Calculated properties

- BaNiGe (space group Pnma), interstitial O: r²SCAN binding energy of one added O atom 3.50 eV, volume that one added O atom takes up 6.5 Å³, change of the cell's net moment with one O atom added 0.00 μB